Computed values

As measured, InSb (F-43m) has a band gap of 0.18 eV (sphalerite, at Γ).
Task: estimate the r2SCAN+rVV10 result for zinc-blende InSb (F-43m) (remark: doubtful: the gap is so narrow that the bands may be crossed or inverted).
Answer: computed E$_g$ (direct) 0.091 eV

Q: What does rVV10 give for WSnSe2Te2 (P3m1)?
A: The ρ is 7.319 g cm⁻³, the mean distance to the closest neighbouring atom is 2.810 Å, the lattice parameter along the a axis is 3.597 Å, the unit cell dimension c is 14.49 Å and the average Sn-site bond length (6 nearest neighbors) is 3.073 Å.